[r²SCAN+rVV10] RbBiZnS3 (space group P21/m): hole effective mass along the b axis = 0.80 m_e, hole mass along an axis tilted 7° from [101] = 2.1 m_e, hole mass along an axis tilted 5° from [10−1] = 17 m_e
[r²SCAN] KSb2O4(PO4) (space group C2/c): principal EFG component V_zz at the K site = 2.52 ×10²¹ V/m², K-site field-gradient asymmetry parameter = 0.70, absolute value of eQV_zz/h at the potassium nucleus = 3.67 MHz, max. NQR freq. (K) = 1.98 MHz, principal EFG component V_zz at the P site = 1.12 ×10²¹ V/m², P-site field-gradient asymmetry parameter = 0.95
[HSE] LaSbO3 (space group R3m): calculated energy band gap = 4.8 eV
[r²SCAN+rVV10] Sr4Au2Bi5 (space group P2/m): imaginary part of the dielectric constant due to interband transitions at 3 eV = 6.8, imaginary part of the dielectric constant due to interband transitions at 5 eV = 6.8